Simulation summary

Li4N3Ta (Ibca); r2SCAN meta-GGA; mean Bader basin volume (Li) 3.1 Å³; mean Bader basin volume (Ta) 12.5 Å³; mean Bader basin volume (N) 19.5 Å³